r2SCAN predicts that a nearest-neighbor H_i–O_i pair in bixbyite indium sesquioxide (Ia-3) (charge +1, C1 symmetry, local vibrational mode: the highest of 4, mainly a stretch of O-H) (remark: rough, as the stretch pulls hard on its neighbours) has a harmonic frequency ω of 2618 cm⁻¹, a harmonic wavenumber for a supercell of 80 lattice sites with single-k-point sampling of 2636 cm⁻¹, an ω_harm (defect H → D) of 1919 cm⁻¹ and a ¹⁸O-labelled mode wavenumber in the harmonic approximation (label replacing one ¹⁶O at 1.02 Å from the H of the defect) of 2607 cm⁻¹. rev-vdW-DF2 gives the band of the scissor of SiH2 bonded to Cl and Ge (one mode per cell) at the reacting site before the step SiH2Cl* → SiH* + HCl(g) (at two bonded surface atoms (Ge-SiH2Cl and Ge-H)) on Si(110) surface with all other sites capped by H (1.3 nm² cell) a harmonic frequency ω of 892 cm⁻¹. r²SCAN+rVV10 gives a gain peak (mostly the Si-H stretch of SiH3 bonded to Si) in the infrared difference spectrum (after less before, reacting groups only, field normal to the surface, 20 cm-1 line width) of the step SiH4(g) → SiH3* + H* (at the two atoms of one dimer (bare Si and bare Si)) on clean Si0.25Ge0.75(001)-2×1 (2.5 nm² cell) (remark: the product may have lower forms) a harmonic frequency ω of 2202 cm⁻¹. PBEsol at r²SCAN's lattice gives interstitial C next to interstitial O in 4H-SiC (P63mc) (4H polytype, charge +1, Cs symmetry, local vibrational mode: the 2nd highest of 4, shared by the defect's C and O) a harmonic frequency ω of 1076 cm⁻¹. ωB97X-D3(BJ) predicts that gaseous GaOCl⁻ (doublet, anion of: chlorooxogallium) has an ω_harm (mode 1 of 3, numbered by increasing wavenumber) of 152 cm⁻¹, an ω_harm (mode 2 of 3, numbered by increasing wavenumber) of 278 cm⁻¹ and an ω_harm (mode 3 of 3, numbered by increasing wavenumber) of 771 cm⁻¹. ωB97X-D3(BJ) predicts that gaseous P(OH) (name: hydroxophosphorus) has an ω_harm (mode 1 of 3, numbered by increasing wavenumber) of 852 cm⁻¹, an ω_harm (mode 2 of 3, numbered by increasing wavenumber) of 922 cm⁻¹ and an ω_harm (mode 3 of 3, numbered by increasing wavenumber) of 3852 cm⁻¹. r²SCAN+rVV10 gives the band of the O-H stretch of weakly hydrogen-bonded OH bonded to two Al and Hf (2 modes per cell) at the reacting site after the step O-H* + O-HfCl3* → (O)2HfCl2* + HCl (earlier: HfCl4 binds at O-H and loses Cl as HCl) on hydroxylated α-Al2O3(0001), with 15.3 bridging OH per nm² (1.4 nm² cell) (remark: such values missed their lab check in r2SCAN+rVV10; the product may have lower forms) an intensity-weighted harmonic frequency ΣI_iω_i/ΣI_i of 3675 cm⁻¹ and a vibrational wavenumber in the harmonic approximation with hydrogen exchanged for deuterium of 2675 cm⁻¹. RPBE at r²SCAN's lattice gives a nearest-neighbor In_Hf–N_O pair in monoclinic hafnium dioxide (charge +4, at a 3-fold site of O, C1 symmetry, local vibrational mode: the 3rd highest of 3) (remark: its lab check passed, but had no case like this; the structure may be metastable in r2SCAN) a harmonic frequency ω of 862 cm⁻¹.